Computed values

| Compound | Symmetry | Case | Functional | Remark | Result | measured |
|---|---|---|---|---|---|---|
| YCuSTe | P2$_1$/c | under +2.25% shear between [010] and [100] | DFT-PBEsol | - | mean electron effective mass 0.32 m_e | - |
| BaCr3O4 | Cmmm | - | DFT-r2SCAN | not the ground state | density of states within about 0.2 eV of the Fermi level 0.248 states/eV per atom; spin polarisation near the Fermi level 79.88 %; largest spin moment on one atom 3.573 μB | - |
| Mo$_2$VSe$_2$Te$_4$ | P3m1 | biaxially strained by +1% in the (0001) plane | rev-vdW-DF2 | - | largest spin moment on one atom 0.899 μB; energy relative to the unstrained cell 2.184 meV/atom; mean in-plane stress, positive in tension 1.427 GPa | - |
| NaGaTe₂ | #115 | +1% (001) biaxial strain | DFT-PBEsol | - | volume 34 Å³/atom | - |
| IrCo$_5$ | P$\bar{6}$2m | - | r2SCAN+rVV10 | - | volume 11 Å³/atom | - |
| 2H delafossite silver aluminum oxide | - | under +6.75% shear between [0001] and [11$\bar{2}$0] | SOGGA11 | - | energy relative to the unstrained cell 1.684 meV/atom; shear stress 0.736 GPa | - |
| PdSn3P4 | I-42m | - | DFT-r2SCAN | - | calculated band gap 0.0 eV | - |
| BaSc$_2$HfO$_6$ | P4/mmm | at the lattice parameters of BaAl$_2$HfO$_6$ | DFT-r2SCAN | doubtful | hole mass (harmonic mean over directions) 0.905 m_e | - |
| Mg$_4$Bi$_2$O | I4/mmm | - | DFT-r2SCAN | doubtful: the gap is so narrow that the bands may be inverted | hole mass (harmonic mean over directions) 0.276 m_e | - |
| CrPb$_2$ | P6$_2$22 | - | DFT-r2SCAN | - | volume 26 Å³/atom | - |
| LaKSeTe | R3m | - | PET-OMat-S (machine-learned potential) | - | lowest optical phonon at the zone centre (negative if imaginary) 81.99 cm⁻¹ | - |
| AgInGeS₄ | I-4 | - | MACE-MPA-0+D3(BJ) (machine-learned potential) | - | formation energy -0.5 eV/atom | - |
| NaSnSb | P6$_3$mc | - | DFT-r2SCAN | - | lattice constant a 4.314 Å; lattice constant c 11.84 Å; density 4.586 g/cm³; mean distance to the nearest neighbour 3.030 Å | - |
| HgZrF6 | P-31c | - | WC | doubtful: it includes the strain energy of another functional's geometry | formation energy -2.9 eV/atom | - |
| TaCo2Al5 | I4/mmm | at 3 GPa | DFT-PBEsol | - | reflectance at 589 nm 56.32 %; refractive index at 589 nm 3.674; extinction coefficient at 589 nm 3.435; refractive index at 193 nm 1.650; extinction coefficient at 193 nm 2.680 | - |
| In$_4$AlP$_4$Sb | R3m | -0.5% [0001] uniaxial strain | GFN1-xTB (tight binding) | - | volume 26 Å³/atom | - |
| TiSn$_2$S$_2$Se$_4$ | P3m1 | pressure: 3 GPa | rev-vdW-DF2 | - | volume 22 Å³/atom | - |
| In$_3$AlN$_3$As | Pm | biaxially strained by -1.2% in the (100) plane | PET-OMat-S+D3(BJ) (machine-learned potential) | - | volume 17 Å³/atom | - |
| ytterbium(II) iodide | Pnnm | under +1.8% shear between [001] and [100] | DFT-PBEsol | - | median energy of the optical transitions 6.498 eV; energy relative to the unstrained cell 0.291 meV/atom; shear stress 0.135 GPa | - |
| Al5As2Sb3 | R-3m | - | DFT-r2SCAN | - | density 5.063 g/cm³; mean distance to the nearest neighbour 2.723 Å; lattice constant a 3.845 Å; lattice constant c 49.95 Å; mean distance from the Al site to its 6 nearest neighbours 2.779 Å | - |
| c-boron arsenide | - | - | DFT (LDA) | - | calculated smallest direct gap 3.304 eV | smallest direct gap = 4.12 eV (298 K, ellipsometry) |
| Ag$_2$Pd$_3$Sn | C2/m | - | DFT-r2SCAN | - | density 10.96 g/cm³; mean distance to the nearest neighbour 2.762 Å; lattice constant a 8.495 Å; lattice constant b 4.226 Å; lattice constant c 5.627 Å; β of the conventional cell 101.3 ° | - |
| AgCuZn$_4$ | C2/m | biaxially strained by -4.5% in the (100) plane | DFT-PBEsol | - | volume 13 Å³/atom | - |
| B1 aluminum nitride | - | -3% strain along [110], no Poisson relaxation | rSCAN | - | hole mass (harmonic mean over directions) 0.610 m_e; energy relative to the unstrained cell 16.56 meV/atom; uniaxial stress, positive in tension -22.03 GPa | - |